First-principles data

Formula & Symmetry & Case & Theory & Remark & Bulk modulus [GPa] \\
\hline
tetragonal Hf$_4$MoGe$_3$ & I4/mcm & - & PET-MAD-S 1.6 (machine-learned potential) & - & 142 \\
tetragonal TiMnFe$_2$Ir$_2$Al$_2$ & P$\bar{4}$m2 & - & SevenNet-l3i5 (machine-learned potential) & - & 243 \\
tetragonal Fe$_5$Co$_4$Pt & P4/mmm & - & EAM (force field) & doubtful: it relaxed to a cell whose proportions differ from the given one's by over 8% & 204 \\
tetragonal HfV$_3$ & P4/nmm & - & PBEsol & - & 158 \\
hexagonal V$_2$GaB & P6$_3$/mmc & - & r2SCAN & - & 169 \\
trigonal Li$_2$Ta$_2$SeTe$_3$ & P3m1 & - & r2SCAN & - & 59 \\
Ag4InGaB2S8 & C2 & - & MACE-MPA-0 (machine-learned potential) & - & 65 \\
RbLiWO4 & P63 & on the lattice of RbLiCrO4 & PET-OMat-S (machine-learned potential) & - & 42 \\